DFT results

GGA-PBEsol predicts that ordered HgS0.5Te0.5 (#186) has a D_calc of 7.774 g/cm³, a nearest-neighbor distance averaged over all atoms of 2.618 Å, an a-axis lattice constant of 4.382 Å, a c of 14.41 Å and a ⟨dNN⟩ (Hg site, 4-fold coordination) of 2.695 Å.
GGA-PBEsol predicts that ScAgO2 (R3m) has a D_calc of 5.951 g/cm³, a nearest-neighbor distance averaged over all atoms of 2.102 Å, an a-axis lattice constant of 3.139 Å, a c of 18.13 Å and an average first-shell bond length around the O site of 2.238 Å.
GGA-PBEsol predicts that ZrPb (#221) has a D_calc of 10.75 g/cm³, a nearest-neighbor distance averaged over all atoms of 3.105 Å, an a-axis lattice constant of 3.585 Å and a ⟨dNN⟩ (Zr site, 8-fold coordination) of 3.105 Å.
GGA-PBEsol gives cubic SnTe (+2% equibiaxial strain in (001)) a D_calc of 6.356 g/cm³, a nearest-neighbor distance averaged over all atoms of 3.136 Å, a minimum first-shell distance around Sn of 3.136 Å, a longest Sn–X distance (X = first-shell neighbor) of 3.203 Å and a relative change in the (001) interplanar spacing of -0.153 %. Measurements on unstrained SnTe (cubic, Fm-3m) find a density of 6.45 g/cm³.
GGA-PBEsol gives CoNi3Ge2Si2 (Pm) a D_calc of 7.344 g/cm³, a nearest-neighbor distance averaged over all atoms of 2.288 Å, an a-axis lattice constant of 5.286 Å, a cell length b of 3.264 Å, a c of 5.719 Å and a β (conventional cell) of 90.04 °.
GGA-PBEsol gives CuPt-ordered GaAs0.5Sb0.5 a D_calc of 5.454 g/cm³, a nearest-neighbor distance averaged over all atoms of 2.503 Å, an a-axis lattice constant of 4.166 Å, a c of 20.43 Å and a ⟨dNN⟩ (Ga site, 4-fold coordination) of 2.553 Å.
GGA-PBEsol gives ZnCdSi (#69) a D_calc of 6.473 g/cm³, a nearest-neighbor distance averaged over all atoms of 2.630 Å, an a-axis lattice constant of 5.264 Å, a cell length b of 8.313 Å, a c of 9.654 Å and a ⟨dNN⟩ (Zn site, 10-fold coordination) of 2.748 Å.
GGA-PBE predicts that Ga3PAs2 (P3m1) has a D_calc of 4.749 g/cm³, a nearest-neighbor distance averaged over all atoms of 2.433 Å, an a-axis lattice constant of 4.008 Å, a c of 9.803 Å and a ⟨dNN⟩ (Ga site, 4-fold coordination) of 2.453 Å.
GGA-PBEsol predicts that rock-salt SiC (Fm-3m) has a D_calc of 4.033 g/cm³, a nearest-neighbor distance averaged over all atoms of 2.021 Å, an a-axis lattice constant of 4.042 Å and a minimum distance from Si to any other atom of 2.021 Å. Experimentally, SiC (phase not stated) has a density of 3.21 g/cm³ (300 K).
GGA-PBEsol predicts that ordered Hf0.25Zr0.75Se2 (#12) has a D_calc of 7.092 g/cm³, a nearest-neighbor distance averaged over all atoms of 2.667 Å, an a-axis lattice constant of 15.49 Å, a cell length b of 4.962 Å, a c of 6.613 Å and a β (conventional cell) of 92.98 °.
GGA-PBEsol predicts that Ti3Nb3Al2C4 (#164) has a D_calc of 5.670 g/cm³, a nearest-neighbor distance averaged over all atoms of 2.248 Å, an a-axis lattice constant of 3.083 Å, a c of 18.66 Å and an average first-shell bond length around the Nb site of 2.187 Å.
rev-vdW-DF2 gives ScGe2InTe5 (P3m1) a D_calc of 6.005 g/cm³, a nearest-neighbor distance averaged over all atoms of 2.913 Å, an a-axis lattice constant of 4.209 Å, a c of 17.00 Å and a ⟨dNN⟩ (In site, 6-fold coordination) of 3.041 Å.